{"compound": "CrCoIr₂", "space_group": "No. 38", "method": "r2SCAN", "theoretical electronic band gap [eV]": 0.00}
{"compound": "K₂SeBr₂F₄", "space_group": "No. 139", "method": "HSE06", "theoretical electronic band gap [eV]": 2.61}
{"compound": "Na₂UTaO₆", "space_group": "No. 99", "method": "r2SCAN+U", "theoretical electronic band gap [eV]": 2.57}
{"compound": "TaPt₆Al", "space_group": "No. 123", "method": "r2SCAN", "theoretical electronic band gap [eV]": 0.00}
{"compound": "C₆H₁₈I₄N₂Pb", "space_group": "No. 14", "method": "HSE06", "theoretical electronic band gap [eV]": 2.80}
{"compound": "NaAgInF6", "space_group": "P42nm", "method": "r2SCAN", "theoretical electronic band gap [eV]": 0.69}
{"compound": "La₆RhIn₃", "space_group": "No. 58", "method": "r2SCAN", "theoretical electronic band gap [eV]": 0.00}
{"compound": "C12H8Cl2CoN4S2", "space_group": "P-1", "method": "HSE06", "theoretical electronic band gap [eV]": 2.80}